{"compound": "BiAs7Se12", "space_group": "Pm", "method": "LDA", "remark": "doubtful: it includes the strain energy of another functional's geometry", "ΔH_mix relative to Bi2Se3 (Pnma) and As2Se3 (Pnma) [meV/atom]": 11.50}